Computed values

At the LDA level, hexagonal Nb3S4 (P6_3/m, #176) (remark: doubtful) shows a density of electronic states g(E) within roughly 0.4 eV on either side of the Fermi level of 0.393 states/eV per atom. At the PBE level, a neutral carbon vacancy (site 1 of 2) in orthorhombic Nb4C3N (Fmm2, #42) (24 atoms/cell) shows a density of electronic states g(E) within roughly 0.4 eV on either side of the Fermi level of 0.586 states/eV per atom. According to r2SCAN, a gallium-for-silicon substitution in hexagonal WTiSi2 (P-6m2, #187) (with 12.5% gallium) has a density of electronic states g(E) within roughly 0.4 eV on either side of the Fermi level of 0.508 states/eV per atom. At the LAK level, a neutral cobalt-on-manganese antisite in cubic TiCo2Mn (Fm-3m, #225) (32 atoms/cell) (remark: doubtful) shows a density of electronic states g(E) within roughly 0.4 eV on either side of the Fermi level of 0.344 states/eV per atom, an electron spin polarization in an energy window around E_F of 65.55 %, a total spin moment m_s of the cell of 37.89 μ_B and a maximum local spin moment of 3.287 μ_B. At the PW91 level, rock-salt TiN (Fm-3m) shows a density of electronic states g(E) within roughly 0.4 eV on either side of the Fermi level of 0.415 states/eV per atom. At the PBE level, Os2CrFeSb6As2 (Cm) (remark: doubtful) shows a density of electronic states g(E) within roughly 0.4 eV on either side of the Fermi level of 0.313 states/eV per atom, an electron spin polarization in an energy window around E_F of 5.72 % and a maximum local spin moment of 3.094 μ_B. At the PBEsol level, a neutral lanthanum vacancy in rhombohedral LaPt2Si (R-3m, #166) (32 atoms/cell) shows a density of electronic states g(E) within roughly 0.4 eV on either side of the Fermi level of 0.493 states/eV per atom. According to PBE+D3(BJ), a chlorine-for-sulfur substitution (site 4 of 4) in monoclinic ZrTi2SnS8 (C2/m, #12) (with 12.5% chlorine) has a density of electronic states g(E) within roughly 0.4 eV on either side of the Fermi level of 0.291 states/eV per atom. According to LDA, a boron-for-carbon substitution in lithium-intercalated graphite (LiC6) (with 2.78% boron) has a density of electronic states g(E) within roughly 0.4 eV on either side of the Fermi level of 0.160 states/eV per atom. According to r2SCAN, an oxygen-for-nitrogen substitution in hexagonal WN (P6_3mc, #186) (on 1 of 18 sublattice sites) has a density of electronic states g(E) within roughly 0.4 eV on either side of the Fermi level of 0.607 states/eV per atom. According to WC, hexagonal Ti3Co3SiGe2 (P-6, #174) has a density of electronic states g(E) within roughly 0.4 eV on either side of the Fermi level of 0.769 states/eV per atom, an electron spin polarization in an energy window around E_F of 2.69 % and a maximum local spin moment of 0.145 μ_B. At the PBEsol level, V substituting for Mo in MoRu3 (P63/mmc) (16.7% V) shows a density of electronic states g(E) within roughly 0.4 eV on either side of the Fermi level of 1.019 states/eV per atom.